Computed values

Formula  Symmetry  System  Theory  Remark  Hole effective mass (harmonic mean over directions) [mₑ]
monoclinic K₂VNbO₆  #6  -  DFT (PBE)  doubtful  1.655
monoclinic WMoS₃Se  #8  +0.75% biaxial strain in the (100) plane  DFT (PBE)  -  0.748
monoclinic K₂SnBr₆  -  -  vdW-DF-C09  doubtful  4.325
beta-SiBr₄  -  +1.5% uniaxial strain along [001], other dimensions held  r²SCAN+rVV10  -  2.349
Sn3GeSi2N8  Pm  -1.2% biaxial strain in the (001) plane  DFT (PBEsol)  doubtful  1.939
MoO₃  -  2D sheet  DFT (PBE)  -  1.250
orthorhombic Al₂B₂N₃As  #25  at 6 GPa  mBJ  -  0.691
orthorhombic ordered Hf₀.₅Ti₀.₅O₂  #47  -  LAK  -  2.173